- rhombohedral Au<sub>7</sub>Rb<sub>4</sub>Sn<sub>2</sub> (R-3m, no. 166), uniaxial strain ∥ [0001]: +1.5%, transverse dimensions constant: PET-OMat-S (machine-learned potential) strain-induced change in total energy 1.237 meV/atom, longitudinal stress in uniaxial tension (+) or compression (−) 0.816 GPa
- orthorhombic AlGaO<sub>4</sub>Zn (Imma, no. 74), +2.4% biaxial (001) strain at constant perpendicular cell length: DFT (PBEsol) strain-induced change in total energy 13.79 meV/atom, average in-plane normal stress (+ tensile, − compressive) 9.155 GPa
- monoclinic BaIn<sub>2</sub>O<sub>5</sub>Sr (Cc, no. 9), under uniaxial strain of +1.5% in the [100] direction: DFT (PBE) strain-induced change in total energy 0.972 meV/atom, longitudinal stress in uniaxial tension (+) or compression (−) 1.247 GPa
- alpha-GaPO4 (P3121), +2.4% biaxial strain in the (0001) plane: DFT (PBE) strain-induced change in total energy 2.648 meV/atom, average in-plane normal stress (+ tensile, − compressive) 1.545 GPa
- orthorhombic AgPtTa<sub>3</sub>W<sub>3</sub> (Pmmm, no. 47), -2.25% isotropic strain within the (001) plane: r2SCAN meta-GGA (remark: doubtful) strain-induced change in total energy 20.43 meV/atom
- In8TeS3Se4 (P3m1), +2% uniaxial strain along [1-100], other dimensions held: PBE+D3(BJ) strain-induced change in total energy 2.183 meV/atom, longitudinal stress in uniaxial tension (+) or compression (−) 1.227 GPa
- hexagonal CoIn<sub>9</sub>KNi (P-6m2, no. 187), -2.4% isotropic strain within the (10-10) plane: DFT (PBE) strain-induced change in total energy 7.199 meV/atom, average in-plane normal stress (+ tensile, − compressive) -2.091 GPa
- orthorhombic HfO<sub>8</sub>Zr<sub>3</sub> (Amm2, no. 38), -0.75% isotropic strain within the (001) plane: DFT-LDA (remark: doubtful: it includes the strain energy of another functional's geometry) strain-induced change in total energy -9.546 meV/atom
- Ba6In2NF (Fm-3m), -3.6% uniaxial strain along [001], other dimensions held: PET-MAD-S 1.6 (machine-learned potential) strain-induced change in total energy 8.719 meV/atom, longitudinal stress in uniaxial tension (+) or compression (−) -2.386 GPa
- trigonal Ge<sub>7</sub>Sn<sub>5</sub> (P3, no. 143), shear strain of +1.2% between the [0001] and [11-20] directions: PET-OMat-S (machine-learned potential) strain-induced change in total energy 0.299 meV/atom, shear stress σ<sub>s</sub> 0.295 GPa
- stannite Cu<sub>2</sub>HgSiTe<sub>4</sub>, under uniaxial strain of +1.5% in the [110] direction: MACE-MPA-0 (machine-learned potential) strain-induced change in total energy 1.014 meV/atom, longitudinal stress in uniaxial tension (+) or compression (−) 0.755 GPa
- trigonal Mg<sub>3</sub>Sb<sub>2</sub> (P-3m1, no. 164), -3% isotropic strain within the (10-10) plane: DFT (PBEsol) strain-induced change in total energy 11.02 meV/atom, average in-plane normal stress (+ tensile, − compressive) -2.337 GPa
- monoclinic Sb<sub>4</sub>Se<sub>3</sub>Te<sub>3</sub> (Pm, no. 6), uniaxial strain ∥ [100]: -3%, transverse dimensions constant: PET-OMAD-S+D3(BJ) (machine-learned potential) strain-induced change in total energy 5.077 meV/atom, longitudinal stress in uniaxial tension (+) or compression (−) -2.083 GPa
- monoclinic N<sub>4</sub>O<sub>4</sub>Ta<sub>3</sub>V (Cm, no. 8), under uniaxial strain of +1.5% in the [010] direction: SevenNet-l3i5+D3(BJ) (machine-learned potential) strain-induced change in total energy 2.295 meV/atom, longitudinal stress in uniaxial tension (+) or compression (−) 3.724 GPa
- Na2Re2AsP (P4mm), +3% biaxial strain in the (001) plane: PET-OMat-S (machine-learned potential) strain-induced change in total energy 14.85 meV/atom, average in-plane normal stress (+ tensile, − compressive) 4.390 GPa
- tetragonal Al<sub>2</sub>AsP (P-4m2, no. 115), -1.2% isotropic strain within the (001) plane: GFN1-xTB (tight binding) strain-induced change in total energy 1.875 meV/atom, average in-plane normal stress (+ tensile, − compressive) -1.187 GPa
- trigonal CdHgMgSe<sub>3</sub> (P3m1, no. 156), -1.6% isotropic strain within the (11-20) plane: MACE-MPA-0 (machine-learned potential) strain-induced change in total energy 3.089 meV/atom, average in-plane normal stress (+ tensile, − compressive) -1.044 GPa
- trigonal GeSn<sub>5</sub> (P3m1, no. 156), under uniaxial strain of -4.5% in the [0001] direction: PET-OMAD-S (machine-learned potential) strain-induced change in total energy 12.42 meV/atom, longitudinal stress in uniaxial tension (+) or compression (−) -2.586 GPa
- tetragonal Hf<sub>3</sub>Nb<sub>2</sub>O<sub>10</sub> (I4/mmm, no. 139), +2.4% biaxial (001) strain at constant perpendicular cell length: r2SCAN meta-GGA (remark: doubtful: two programs disagree under PBEsol) strain-induced change in total energy 24.73 meV/atom
- monoclinic GeSi<sub>3</sub> (C2, no. 5), -4.5% biaxial (001) strain at constant perpendicular cell length: DFT (PBE) strain-induced change in total energy 55.36 meV/atom, average in-plane normal stress (+ tensile, − compressive) -9.510 GPa
- trigonal Al<sub>10</sub>MoW (P312, no. 149), uniaxial strain ∥ [11-20]: +2%, transverse dimensions constant: MACE-MPA-0 (machine-learned potential) strain-induced change in total energy 4.314 meV/atom, longitudinal stress in uniaxial tension (+) or compression (−) 4.471 GPa
- trigonal AlCuNi (P3m1, no. 156), +3.6% isotropic strain within the (10-10) plane: DFT (PBE) (remark: doubtful: it includes the strain energy of another functional's geometry) strain-induced change in total energy 4.977 meV/atom
- MnCoPdNi (Pmm2), +4.5% biaxial strain in the (001) plane, other dimensions held: MACE-MPA-0 (machine-learned potential) strain-induced change in total energy 58.47 meV/atom, average in-plane normal stress (+ tensile, − compressive) 14.19 GPa
- rhombohedral Pb<sub>2</sub>SeTe (R-3m, no. 166), +1% isotropic strain within the (0001) plane: GFN1-xTB (tight binding) strain-induced change in total energy 1.387 meV/atom, average in-plane normal stress (+ tensile, − compressive) 0.818 GPa
- orthorhombic GaNi<sub>2</sub>Sb (Pmn2<sub>1</sub>, no. 31), under uniaxial strain of +1.2% in the [001] direction: MACE-MPA-0 (machine-learned potential) strain-induced change in total energy 0.210 meV/atom, longitudinal stress in uniaxial tension (+) or compression (−) 0.360 GPa
- MnFe4Co2 (Fmm2), +1.6% biaxial strain in the (001) plane: MACE-MPA-0 (machine-learned potential) strain-induced change in total energy 6.272 meV/atom, average in-plane normal stress (+ tensile, − compressive) 5.275 GPa
- trigonal Co<sub>5</sub>Cu (P-3m1, no. 164), +1.6% isotropic strain within the (0001) plane: MEAM (force field) strain-induced change in total energy 5.877 meV/atom, average in-plane normal stress (+ tensile, − compressive) 5.071 GPa
- orthorhombic Ge<sub>2</sub>HfO<sub>8</sub>Sn (Cmm2, no. 35), -1.2% isotropic strain within the (010) plane: SevenNet-l3i5 (machine-learned potential) strain-induced change in total energy 5.575 meV/atom, average in-plane normal stress (+ tensile, − compressive) -6.825 GPa
- trigonal AlGa<sub>2</sub>NP<sub>2</sub> (P3m1, no. 156), -1% isotropic strain within the (11-20) plane: MACE-MPA-0+D3(BJ) (machine-learned potential) strain-induced change in total energy 1.943 meV/atom, average in-plane normal stress (+ tensile, − compressive) -1.853 GPa
- tetragonal HfO<sub>8</sub>Si<sub>2</sub>Sn (I-4m2, no. 119), +3% isotropic strain within the (110) plane: DFT (PBE) (remark: doubtful) strain-induced change in total energy 17.89 meV/atom
- orthorhombic Fe<sub>3</sub>Mo<sub>3</sub>Sn<sub>2</sub> (Amm2, no. 38), under uniaxial strain of +2.4% in the [001] direction: MACE-MPA-0 (machine-learned potential) strain-induced change in total energy 2.502 meV/atom, longitudinal stress in uniaxial tension (+) or compression (−) 2.197 GPa
- tetragonal O<sub>3</sub>RuSr (I4/mcm, no. 140), uniaxial strain ∥ [110]: +3%, transverse dimensions constant: DFT (PBE) (remark: doubtful) strain-induced change in total energy 8.657 meV/atom